{"formula": "wurtzite CdS, space group P6₃mc (No. 186), doped with Cl at 1.39% of the S sites (2.8×10^20 cm^-3)", "case": "periodic array of neutral dopants, at the undoped r2SCAN+rVV10 lattice, no spin-orbit coupling", "xc": "r²SCAN", "remark": "not checked against measurements", "dopant-induced VB edge shift (host-core reference) [eV]": -0.021, "VBM spectral weight [%]": 98, "Cl share of the VB edge [%]": 0.1, "doping-induced conduction band edge shift (aligned at the host cores) [eV]": -0.036, "unfolded spectral weight of the conduction band minimum [%]": 99, "projection of the CBM state onto Cl [%]": 0.5}